Computed values

Calculations on Ti$_2$SiGe in C2/m, No. 12 with GGA-PBE yield a shortest distance between two atoms of 2.588 Å.
With GGA-PBEsol, we obtain for Pb$_6$S$_3$Se$_2$Te in C2/m, No. 12 a shortest distance between two atoms of 2.918 Å.
Calculations on ZrTaN2 in C2/m with GGA-PBEsol yield a shortest distance between two atoms of 2.184 Å.
Calculations on W$_2$MoGeSi$_5$ in Cm, No. 8 with GGA-PBE yield a shortest distance between two atoms of 2.589 Å.